Calculated properties

Ag1 Mg1 Sn1 [I4/mmm, no. 139]; N12 (remark: doubtful: it includes the strain energy of another functional's geometry); E_form: -0.10 eV per atom
orthorhombic perovskite potassium niobium oxide; HSE; computed widest DOS gap near the Fermi level EF: 3.437 eV; computed energy separation between the highest filled and lowest empty states: 3.437 eV
Bi1 Cd1 Sb1 [P1, no. 1], neutral Cd vacancy (site 2 of 2), 36-atom host supercell; GGA-PBEsol; density of states within about 0.4 eV of the Fermi energy: 0.429 states/eV per atom
N8 Sc5 Y3 [Pm, no. 6], neutral N vacancy (site 1 of 8), 32-atom supercell, referenced to the pure elements; GGA-PBEsol; defect formation enthalpy ΔHf: 3.33 eV